PBEsol gives the (001) face of MoSi2-type AlAu2 (d_slab = 8.8 Å) (remark: doubtful) a N(E) within ~0.2 eV of EF of 0.316 states/eV per atom.
rev-vdW-DF2 gives the (100) face of LaCu2Ge2 (I4/mmm) (d_slab = 6.4 Å) (remark: doubtful: it includes the strain energy of another functional's geometry) a surface energy γ of 1.45 J/m^2.
PET-MAD-S 1.6 (machine-learned potential) gives Pt2GeSi (P21) (remark: doubtful) an atomic volume of 15.7 Å³/atom.
PBE predicts that the (010) face of TiW3 (Cmmm) (d_slab = 6.7 Å) has a N(E) within ~0.2 eV of EF of 1.119 states/eV per atom.
PBEsol gives Cu2NiO4 (Imma) an atomic volume of 9.7 Å³/atom.
vdW-DF-cx predicts that a freestanding sheet of HfSn2S5Se (Cm) (1 ML) (remark: doubtful: it includes the strain energy of another functional's geometry) has a formation enthalpy of -0.80 eV per atom.
PBEsol gives a sheet of GeP an E_vac − E_CBM of 4.04 eV.
Experiment gives NbSi2 (P6422) a = 4.819, c = 6.592 Å (hexagonal) and a density of 5.5 g/cm³ (hexagonal). PBEsol gives C40 niobium disilicide (P6422) a unit-cell parameter a of 4.768 Å, a lattice parameter c of 6.566 Å, a calculated density of 5.743 g/cm^3, a mean NN distance of 2.571 Å and a shortest interatomic distance of 2.555 Å.
RPBE predicts that the (110) surface of Ti2MnCo (P4/mmm) (8.4 Å film) has a vacuum work function of 3.72 eV.
r2SCAN predicts that Ta2TiC3 (Immm) has a unit-cell parameter a of 3.130 Å, a unit-cell parameter b of 4.427 Å and a lattice parameter c of 9.391 Å.
PET-MAD-S 1.6+D3(BJ) (machine-learned potential) gives the point defect Sn_Ti^0 in TiSn2Se6 (P-3m1) (pure-element reservoirs, 36-atom supercell) a formation energy E_f of 2.49 eV.
PBEsol predicts that the point defect Mo_W in a sheet of tungsten(IV) telluride (WTe2) (sublattice concentration 1/12) has a calculated largest gap near EF of 1.193 eV and a calculated highest occupied to lowest unoccupied eigenvalue gap of 1.193 eV.
PBE0@PBE predicts that the (010) surface of HfZrO4 (P21/m) (7.1 Å film) has a calculated direct band gap of 6.194 eV.
revPBE predicts that ScGa2AlN4 (P3m1) has a calculated largest gap near EF of 2.442 eV and a calculated highest occupied to lowest unoccupied eigenvalue gap of 2.442 eV.
PET-OMAD-S (machine-learned potential) gives the point defect Va_Si^0 (site 1 of 6) in Si2CGe (Cm) (pure-element reservoirs, 36-atom supercell) a formation energy E_f of 0.61 eV.
GFN1-xTB (tight binding) gives the point defect Va_Ge^0 (site 2 of 3) in Ge3Si (R-3m) (32-atom supercell under +1% (0001) biaxial strain ({111} of the parent cubic lattice)) a calculated highest occupied to lowest unoccupied eigenvalue gap of 0.000 eV.
LDA gives the (001) face of rock-salt scandium monophosphide (Fm-3m) (d_slab = 10.6 Å) (remark: doubtful: it includes the strain energy of another functional's geometry) a surface energy γ of 1.02 J/m^2.
PBE+D3 predicts that a freestanding sheet of In2AlSe3 has an E_vac − E_CBM of 3.68 eV.
PBE predicts that the (010) surface of Co9Cu (Amm2) (18.8 Å film) has a N(E) within ~0.2 eV of EF of 0.871 states/eV per atom, a DOS spin polarization near EF of -65.21 % and a maximum atom-resolved spin moment of 1.930 μ_B.
PBEsol predicts that zirconium orthogermanate (ZrGeO4) (Cmmm) has a formation enthalpy of -2.56 eV per atom.
TPSS gives the point defect Va_Ge^0 (site 1 of 2) in Ge5SiN8 (I-4) (pure-element reservoirs, 28-atom supercell) (remark: doubtful: it includes the strain energy of another functional's geometry) a formation energy E_f of 7.46 eV.
PBE predicts that the point defect Al_Hg in defect chalcopyrite mercury gallium sulfide (I-4) (sublattice concentration 1/5) has a unit-cell parameter a of 5.621 Å, a lattice parameter c of 10.47 Å, a ⟨d⟩ from the doped site to its 4 NNs of 2.313 Å and a volumetric strain based on volume per atom of -0.303 %.
PBEsol gives the point defect Al_Ge (site 1 of 2) in Ge3Si3N8 (C2) (sublattice concentration 1/6) a substitution energy E_sub of -1.22 eV.
LDA predicts that a slab cut parallel to the (100) plane of osmium diantimonide (OsSb2) (approximately 9 Å thick, with Bi on the outermost Sb sites) has a vacuum work function of 4.62 eV.
LDA gives the (010) face of ZrTiSi4 (Amm2) (d_slab = 3.6 Å) a vacuum work function of 4.29 eV.
PBE gives Sc2Al3InN6 (P1) a calculated band gap Eg of 2.71 eV.
EAM (force field) predicts that CoNi4Al5 (P4/m) has an elastic constant C44 of 118.1 GPa.
PBEsol gives the point defect Cd_Li in Na3LiI4 (P-43m) (sublattice concentration 1/4) a unit-cell parameter a of 6.926 Å, a ⟨d⟩ from the doped site to its 4 NNs of 3.100 Å and a volumetric strain based on volume per atom of 2.216 %.
PET-OMat-S (machine-learned potential) predicts that Pb6S5Se (C2/m) has a Voigt–Reuss–Hill shear modulus of 25.34 GPa, an isotropic Young's modulus in the Voigt–Reuss–Hill (VRH) scheme of 64.81 GPa, a Poisson's ratio (Voigt–Reuss–Hill average) of 0.279, a polycrystalline longitudinal sound velocity of 3.332 km s⁻¹, a vt (polycrystal) of 1.845 km s⁻¹ and a Debye temperature from elastic constants of 202.6 K.
PBEsol gives the (11-20) face of Ge7C (P3m1) (d_slab = 9.5 Å) an ionisation energy of 4.55 eV.
PBEsol gives WMoTe4 (C2/m) (remark: doubtful) a conduction-band effective mass of 0.47 m_e.
PBEsol gives a freestanding sheet of HfPt2S6 (P-31m) (1 ML) an ionisation energy of 6.14 eV.